Simulation summary

A (11-3) slab of Ti8Si (C2/m) was studied in GGA-PBEsol, where its specific surface energy equals 2.05 J m-2.

Within r²SCAN, the (110) surface of Ca23MnHf4O32 (Cmmm) is found to have a specific surface energy of 0.83 J m-2.

Within r²SCAN, the (001) surface of Nb5W3 (P4/mmm) is found to have a specific surface energy of 2.60 J m-2.

A (11-1) slab of FeSi4P4 (P1) (spin-unpolarized) was studied in r²SCAN (remark: may be polar), where its specific surface energy equals 1.33 J m-2.